According to r2SCAN meta-GGA, a (010) slab of SrLa5Ag6 [Cmmm, orthorhombic] (d_slab = 8.0 Å) has a computed energy gap of 0.00 eV.
At the BEEF-vdW level, a (110) slab of Ni2AuCu [P4mm, tetragonal] (d_slab = 7.7 Å) shows an E_vac − E_F of 5.14 eV.
At the r2SCAN meta-GGA level, RhCoAl2 [Fm-3m, cubic] shows a D(E) averaged from about 0.2 eV below to about 0.2 eV above E_F of 0.334 states/eV per atom and a mean carrier speed at the Fermi energy of 4.053 10⁵ m/s.
At the vdW-DF3-opt1 level, a (110) slab of MgRh2Al [P4/mmm, tetragonal] (d_slab = 10.6 Å) shows a D(E) averaged from about 0.2 eV below to about 0.2 eV above E_F of 0.401 states/eV per atom.
At the rev-vdW-DF2 level, a neutral vanadium vacancy (Vac_V) in VIrRh2 [P4/mmm, tetragonal] (32-atom supercell, elemental reference states) (remark: doubtful: it includes the strain energy of another functional's geometry) shows a formation energy of 3.47 eV.
At the SevenNet-l3i5+D3(BJ) (machine-learned potential) level, a neutral S vacancy (V_S) (site 1 of 5) in MgHg2Zn2S5 [R3m, rhombohedral] (30-atom supercell, elemental reference states) shows a formation energy of 2.34 eV.
According to HSE06 hybrid DFT, Ni4Cu3Al [I4/mmm, tetragonal] has a computed energy gap of 0.00 eV.
According to HSE06+D3(BJ), a neutral Se vacancy (V_Se) (site 5 of 8) in TaTi2SnSe8 [P3m1, trigonal] (36-atom supercell, elemental reference states) (remark: doubtful: it includes the strain energy of another functional's geometry) has a formation energy of 3.00 eV.
According to r2SCAN+rVV10, a (110) slab of Zr5Fe4Co [P4/mmm, tetragonal] (d_slab = 6.6 Å) (remark: doubtful) has a D(E) averaged from about 0.2 eV below to about 0.2 eV above E_F of 0.933 states/eV per atom and a spin polarisation near the Fermi level of -40.83 %.
According to HSE06 hybrid DFT, a Br-for-Te substitution (Br_Te) (6-fold site) in Te4O9 [R-3, rhombohedral] (substitution level 1/8) has a computed maximum gap around the Fermi energy of 2.262 eV, a computed HOMO-LUMO energy gap ΔE_HL of 0.855 eV, a total magnetic moment per cell of 1 Bohr magnetons and a largest local magnetic moment (spin contribution) of 0.180 Bohr magnetons.
At the MACE-MPA-0 (machine-learned potential) level, La2PbO5 [Pbam, orthorhombic] shows an elastic-constant Debye temperature T_D of 342.6 K.
At the r2SCAN meta-GGA level, a neutral Ge vacancy (V_Ge) in Mn6BGe2 [P31m, trigonal] (27-atom supercell, elemental reference states) shows a formation energy of 2.33 eV.